Simulation summary

[r²SCAN] HfTa2 [P6_3/mmc]: shear modulus μ = 30.9 GPa, Young's modulus (Y) = 87.3 GPa, Poisson's ratio σ = 0.41, crystallographic density Dx = 15.2 g cm⁻³, bulk modulus (K) = 163 GPa, universal elastic anisotropy (AU) = 0.38
[r²SCAN] chalcopyrite GaAlAs2 [I-42d]: shear modulus μ = 46.2 GPa, Young's modulus (Y) = 115 GPa, Poisson's ratio σ = 0.24, crystallographic density Dx = 4.48 g cm⁻³, bulk modulus (K) = 74.2 GPa, universal elastic anisotropy (AU) = 0.47
[r²SCAN] Cu4AgAu [F-43m]: shear modulus μ = 44.8 GPa, Young's modulus (Y) = 122 GPa, Poisson's ratio σ = 0.36, crystallographic density Dx = 11.5 g cm⁻³, bulk modulus (K) = 143 GPa, universal elastic anisotropy (AU) = 0.18
[r²SCAN] Ti2Fe3Sn [P6_3/mmc]: shear modulus μ = 64.3 GPa, Young's modulus (Y) = 165 GPa, Poisson's ratio σ = 0.28, crystallographic density Dx = 7.09 g cm⁻³, bulk modulus (K) = 123 GPa, universal elastic anisotropy (AU) = 0.58